DFT results

DFT-r2SCAN gives B2 LaTl a density of states within about 0.2 eV of the Fermi energy of 0.756 states/eV per atom and an average band velocity magnitude at EF of 3.285 10⁵ m/s. HSE06+D3(BJ) predicts that an isolated sheet of Ta₂TiPt₂Se₁₀ (Cm, No. 8) (2 layers) has a density of states within about 0.2 eV of the Fermi energy of 0.177 states/eV per atom. DFT-HSE06 predicts that MnRh₂Ga (Fm-3m, No. 225) has a density of states within about 0.2 eV of the Fermi energy of 0.256 states/eV per atom, a DOS spin polarization near EF of 2.22 % and a max. atomic spin moment ms of 4.189 Bohr magnetons. r²SCAN+SOC gives the (11-20) surface of ScZrP2 (R-3m) (9.2 Å film) a density of states within about 0.2 eV of the Fermi energy of 0.317 states/eV per atom.